DFT results

1. a C vacancy near the interface of SiO2 on the polar faces of 4H-SiC (model 3), 5.8 Å into the 4H-SiC from interface 2, the C face, (000-1), of 4H-SiC against SiO2, at a site bonded to 4 Si: HSE06 (remark: one site in one model; a metastable level; this method missed its lab check) transition level above valence band of 4H-SiC (0/-1) 2.83 eV, transition level below conduction band of 4H-SiC (0/-1) 0.31 eV, transition level above valence band of amorphous SiO2 (0/-1) 5.55 eV, transition level below conduction band of amorphous SiO2 (0/-1) 1.92 eV, transition level above valence band of 4H-SiC (-1/-2) 2.75 eV, transition level below conduction band of 4H-SiC (-1/-2) 0.38 eV